α-cristobalite SiO2(101) with 4.9 single silanols per nm², band of the Si-O stretch of O bonded to Hf and Si (mixed with the Hf-O stretch of O bonded to Hf and Si; one mode per cell) at the reacting site after the step O-Hf(OMe)3* + H2O → O-Hf(OH)(OMe)2* + MeOH (earlier: Hf(OMe)4 monomer binds at O-H and loses OMe as MeOH), 1.6 nm² cell
functional: GGA-PBEsol
remark: not checked against measurements; the product may have lower forms; rough, from few k-points
IIR per cell (in-plane, x + y): 200 km/mol